Calculations on As on S's site in BaS2 (space group C2/c) with DD-RSH-CAM yield a (+/0) level relative to the valence band maximum of 1.21 eV, a (+/0) level's depth below the conduction band minimum of 2.26 eV, a (0/-) level relative to the valence band maximum of 2.03 eV and a (0/-) level's depth below the conduction band minimum of 1.44 eV. Calculations on antisite zinc on the sodium sublattice in tetragonal sodium zinc phosphide (NaZnP) (space group P4/nmm) with r2SCAN with HSE06 band edges (remark: further charges may be stable) yield a (+/-) level relative to the valence band maximum of 0.99 eV and a (+/-) level's depth below the conduction band minimum of 0.78 eV.